Simulation summary

With r2SCAN, we obtain for CoCaSi3 (Cmmm) a 400–700 nm absorption cross section per volume of a sphere in water in the small-particle limit of 15 μm²/μm³ and a 700–1350 nm absorption cross section per volume of a sphere in water in the small-particle limit of 9.3 μm²/μm³.
Calculations on PtMn2Zr6 (Immm) with r2SCAN yield a net spin moment of 0.3 μ_B/atom.